Q: What does PBEsol give for tetragonal CdPbS2 in #123 (at 1.5 GPa)?
A: The DOS near EF (about ±0.2 eV) is 0.150 states/eV per atom and the average Fermi velocity is 6.819 10⁵ m/s.

Q: What does r²SCAN give for HfW2Si6 in C222?
A: The density is 9.317 g/cm^3, the average nearest-neighbor distance ⟨dNN⟩ is 2.549 angstrom, the lattice parameter along the a axis is 4.803 angstrom, the length of lattice vector b is 8.144 angstrom, the c lattice constant is 6.513 angstrom and the average of the 10 shortest interatomic distances from the W site is 2.674 angstrom.

Q: What does r²SCAN give for trigonal Al5Ga3As8 in #156 (biaxially strained by +1.2% in the (11-20) plane)?
A: The reciprocal of the direction-averaged inverse hole effective mass is 0.231 m_0, the strain energy per atom is 3.212 meV per atom and the mean in-plane normal stress in the tension-positive convention is 1.895 GPa.

Task: estimate the PBE result for monoclinic Ni4Fe5Mo3Lu in #8.
Answer: lattice parameter along the a axis 9.698 angstrom, length of lattice vector b 8.456 angstrom, c lattice constant 4.783 angstrom and lattice angle β of the conventional cell 119.3 °

Q: What does PBE give for orthorhombic NiCo2Ir in #25?
A: The DOS near EF (about ±0.2 eV) is 1.099 states/eV per atom, the average Fermi velocity is 2.629 10⁵ m/s, the spin polarization P close to the Fermi level is -31.89 %, the maximum local spin moment is 1.846 μB, the Drude plasma energy ħω_p averaged over directions is 4.984 eV and the orientationally averaged ρλ figure of merit is 7.401 10⁻¹⁶ Ω m².

Task: estimate the PET-OMat-S (machine-learned potential) result for GeCSi6 in R3.
Answer: mean atomic volume 16.2 Å3/atom

Q: What does LDA give for Cr2CO in R-3m (on the lattice of V2CO)?
A: The average nearest-neighbor distance ⟨dNN⟩ is 2.007 angstrom and the average of the 6 shortest interatomic distances from the Cr site is 2.071 angstrom.

Task: estimate the PET-OMat-S (machine-learned potential) result for tetragonal AlScN2 in #141.
Answer: ΔEf -1.50 eV atom⁻¹

Task: estimate the optB88-vdW result for VSeTe in R3m.
Answer: DOS near EF (about ±0.2 eV) 0.381 states/eV per atom, average Fermi velocity 1.893 10⁵ m/s, spin polarization P close to the Fermi level -41.98 % and maximum local spin moment 0.867 μB

Q: What does HSE03 give for tetragonal AlH2F in #123?
A: The calculated energy band gap is 3.26 eV.

Q: What does r²SCAN give for trigonal NiCoFe in #156 (at the lattice parameters of FeCoPd)?
A: The DOS near EF (about ±0.2 eV) is 1.187 states/eV per atom, the average Fermi velocity is 2.735 10⁵ m/s, the spin polarization P close to the Fermi level is -76.73 % and the maximum local spin moment is 3.004 μB.

Q: What does r²SCAN give for Na4MnFe3O8 in P2/m?
A: The net magnetic moment μ is 0.06 μB/atom.